formula & space group & method & volume per atom [Å³ per atom] \\
\hline
ordered Hf0.5Zr0.5SiO4 & I-4m2, No. 119 & MACE-MPA-0 (machine-learned potential) & 11.2 \\